{"compound": "KAgCdSe2", "space_group": "P-1", "system": "Bi substituting for Se, 1 in 12", "method": "hybrid DFT (HSE06)", "calculated widest gap near the Fermi level [eV]": 0.873, "calculated gap between filled and empty levels [eV]": 0.843, "net spin moment of the cell [μB]": 1, "largest spin moment on one atom [μB]": 0.287}
{"compound": "scandium gold oxide (ScAuO3)", "space_group": "Cmmm, #65", "method": "hybrid DFT (HSE06)", "calculated widest gap near the Fermi level [eV]": 2.197, "calculated gap between filled and empty levels [eV]": 2.197}
{"compound": "Ruddlesden-Popper Ba2SnO4", "space_group": "I4/mmm, #139", "method": "hybrid DFT (HSE06)", "calculated widest gap near the Fermi level [eV]": 4.378, "calculated gap between filled and empty levels [eV]": 4.378}
{"compound": "normal spinel MgAl2O4", "system": "Hg at the Al position, 1/16 substitution", "method": "LC-ωPBE", "remark": "doubtful: the run may have ended in a false, metastable or unconverged electronic or spin state", "calculated widest gap near the Fermi level [eV]": 6.130, "calculated gap between filled and empty levels [eV]": 0.000}
{"compound": "In4Al3AsSb6", "space_group": "Cm, #8", "system": "neutral In vacancy (site 3 of 4), 42-atom supercell", "method": "hybrid DFT (HSE06)", "calculated widest gap near the Fermi level [eV]": 0.691, "calculated gap between filled and empty levels [eV]": 0.000}
{"compound": "Cd2Zn5S6Te", "space_group": "R3m, #160", "system": "neutral Zn vacancy (site 2 of 5), 42-atom supercell", "method": "PBE0", "remark": "doubtful: the moment doesn't fit the electron count, so bands are partly filled on this k-mesh", "calculated widest gap near the Fermi level [eV]": 1.109, "calculated gap between filled and empty levels [eV]": 0.000, "net spin moment of the cell [μB]": 1, "largest spin moment on one atom [μB]": 0.320}
{"compound": "W2Se3Te", "space_group": "P1, #1", "system": "Sb at the Se position (site 6 of 6), 1/12 substitution", "method": "HSE06+D3(BJ)", "calculated widest gap near the Fermi level [eV]": 0.886, "calculated gap between filled and empty levels [eV]": 0.000}
{"compound": "Ca4PrB3O10", "space_group": "Cm, #8", "method": "HISS", "remark": "doubtful", "calculated widest gap near the Fermi level [eV]": 6.182}
{"compound": "GaAl3As2P2", "space_group": "Pm, #6", "method": "HSE06@PBE", "calculated widest gap near the Fermi level [eV]": 2.101, "calculated gap between filled and empty levels [eV]": 2.101}
{"compound": "CaGeO3 wollastonite", "space_group": "P-1", "system": "Bi substituting for Ca (site 3 of 3), 1 in 6", "method": "hybrid DFT (HSE06)", "calculated widest gap near the Fermi level [eV]": 4.500, "calculated gap between filled and empty levels [eV]": 0.000}
{"compound": "titanium vanadium molybdenum oxide (TiV2MoO6)", "space_group": "R3, #146", "system": "Ta at the Ti position, 1/4 substitution", "method": "hybrid DFT (HSE06)", "remark": "doubtful", "calculated widest gap near the Fermi level [eV]": 0.762, "calculated gap between filled and empty levels [eV]": 0.762, "net spin moment of the cell [μB]": 9, "largest spin moment on one atom [μB]": 2.388}
{"compound": "Cs3TeO4F", "space_group": "P-43m, #215", "system": "As at the O position, 1/16 substitution", "method": "hybrid DFT (HSE06)", "calculated widest gap near the Fermi level [eV]": 1.203, "calculated gap between filled and empty levels [eV]": 0.764, "net spin moment of the cell [μB]": 1, "largest spin moment on one atom [μB]": 0.391}
{"compound": "strontium calcium oxide (SrCa4O5)", "space_group": "C2/m, #12", "system": "S at the O position (next to 4 Ca and 2 Sr), 1/15 substitution", "method": "hybrid DFT (HSE06)", "calculated widest gap near the Fermi level [eV]": 4.746, "calculated gap between filled and empty levels [eV]": 4.746}
{"compound": "HgGa2S2Se2", "space_group": "C2, #5", "system": "As at the Se position, 10% As-doped", "method": "DSH", "calculated widest gap near the Fermi level [eV]": 1.808, "calculated gap between filled and empty levels [eV]": 1.808, "net spin moment of the cell [μB]": 1, "largest spin moment on one atom [μB]": 0.400}
{"compound": "InGa4NAs4", "space_group": "Cm, #8", "system": "neutral Ga on the As site (site 2 of 4), 30-atom supercell", "method": "hybrid DFT (HSE06)", "calculated widest gap near the Fermi level [eV]": 0.431, "calculated gap between filled and empty levels [eV]": 0.431}
{"compound": "HfSnSi2O8", "space_group": "Cmmm, #65", "system": "neutral Hf on the Si site, 24-atom supercell", "method": "DFT (r2SCAN)", "calculated widest gap near the Fermi level [eV]": 3.940, "calculated gap between filled and empty levels [eV]": 3.940}